Computed values

monoclinic Ti-In-Sn compound Ti6InSn (P21/m), 2/2 superlattice | DFT (r2SCAN) | mean nearest-neighbour (NN) distance of indium for a coordination number of 12 2.951 Å | mean nearest-neighbour (NN) distance of tin for a coordination number of 12 2.943 Å